compound	space group	system	method	remark	result
arsenic dioxide	#62	-	r²SCAN+rVV10	-	static relative permittivity 9.6
CuGe2Zr	#129	(112) face	RPBE	on (112), C next to Cu, O to Zr	dissociation barrier of adsorbed CO2 (RPBE) 0.43 eV; DFT-RPBE CO2 dissociation barrier starting from the gas-phase molecule 0.284 eV; ETS for CO2 dissociation in RPBE 0.28 eV
AlSc3Si2	#71	-	r2SCAN meta-GGA	-	calculated electronic band gap 0.00 eV
CuHg2AlS4	I-4	-	HSE06 hybrid DFT	-	net spin moment 0.00 μB per atom
Fe5Ni3	#65	(021) face, slab: large	RPBE	-	ΔE_O (RPBE) -0.616 eV
Na2Cu(C3H2O3N3)4·6H2O	#2	-	r²SCAN+rVV10	-	bulk modulus 33 GPa
BaNb2O7Rb2	#139	-	r²SCAN+rVV10	-	equilibrium crystal shape (ECS) elongation 1; flatness of the equilibrium crystal habit 2.94; surface area fraction of the dominant form on the equilibrium crystal shape 62 %; ⟨γ⟩_Wulff 0.50 J/m^2; energy of formation of a 5 nm nanocrystal -2.844 eV per atom; equilibrium crystal shape (ECS) sphericity Ψ 0.73
Co2Mn	#164	-	r2SCAN meta-GGA	-	net spin moment 2.41 μB per atom